Q: What does HSE12s give for CaPd2Au10 (P-1)?
A: The D(E) averaged from about 0.4 eV below to about 0.4 eV above EF is 0.262 states/eV per atom.

Task: estimate the PBEsol+DMFT result for Ca4Cd3CuO8 (I4/mmm).
Answer: max. long-lived d moment (PM state) 0.775 Bohr magnetons and max. instantaneous d moment 0.922 Bohr magnetons

Q: What does HSEsol give for a neutral Zn vacancy (next to 10 Zn) in ZrPdZn11 (P-1) (26-atom cell)?
A: The D(E) averaged from about 0.4 eV below to about 0.4 eV above EF is 0.303 states/eV per atom.

Q: What does GGA-PBEsol give for Ca2TiRh4As3 (P-4m2)?
A: The D(E) averaged from about 0.4 eV below to about 0.4 eV above EF is 0.590 states/eV per atom.